Simulation summary

Within r²SCAN, rhombohedral VInGa3 (R-3m, #166) is found to have a computed band gap of 0.00 eV.
Within rev-vdW-DF2, triclinic ordered CoSeBr0.75Cl0.25 (P1, #1) (remark: doubtful: it includes the strain energy of another functional's geometry) is found to have an E_f of -0.51 eV per atom.